DFT results

When C on O's site with added F near the interface of amorphous SiO2 on amorphous InGaZnO4 (model 2) (6.6 Å into the amorphous InGaZnO4 from interface 1) is calculated with TASK (remark: one site in one model; shallow levels aren't counted; includes a wider rearrangement of the stack), the lowest-formation-energy charge state with the Fermi level at the valence band edge of amorphous InGaZnO<sub>4</sub> is 5 e and the q at E<sub>F</sub> = E<sub>CBM</sub> of amorphous InGaZnO<sub>4</sub> is 3 e.